First-principles data

Task: estimate the harmonic transition-state theory on rev-vdW-DF2 result for the splitting of surface-bound RuI into adsorbed ruthenium and iodine atoms on Ru(0001) (remark: this method missed its lab check on barriers; a pose with a barely broken bond is lower; an earlier saddle may be higher).
Answer: log10(k_f/s⁻¹) at 200 °C 12.2, log10(k_f/s⁻¹) at 300 °C 12.2 and log10(k_f/s⁻¹) at 400 °C 12.2

Task: estimate the harmonic transition-state theory on r2SCAN+rVV10//rev-vdW-DF2 result for the reaction MoCp(CO)2(NO)* → MoCp(CO)2* + NO* on Mo(321) (remark: the same calculation in rev-vdW-DF2 missed its lab check on barriers; it probably has a faster way to split; only an estimate, as no saddle converged).
Answer: log10(k_f/s⁻¹) at 200 °C 7.5, log10(k_f/s⁻¹) at 300 °C 8.7, log10(k_f/s⁻¹) at 400 °C 9.5, log10 of the backward rate constant in site⁻¹ s⁻¹ at 300 °C and unit coverages 5.6 and base-10 logarithm of the reactive sticking coefficient at 300 °C 0.0